[vdW-DF-cx] rhombohedral ordered Cs0.5Na0.5F (No. 166) (remark: doubtful): hole effective mass m_h* harmonically averaged over directions = 2.338 m_0